DFT results

According to r2SCAN molecular dynamics, the recoil ejection of Cl from the surface of surface of amorphous HfO2, initially bare, with 0.8 HCl per nm² added (Cl knocked outward at 0° to the surface normal, no atom higher, 1 Cl-Hf bond to the substrate, 1.19 nm² supercell at 0 K) (remark: not checked against measurements; it probably comes clear as an ion, and the cost of making it neutral is counted; a learned potential made the glass) has an outward kinetic energy of the emitted chlorine atom far from the surface, estimated for a recoil of 6.135 eV of 0.07 eV.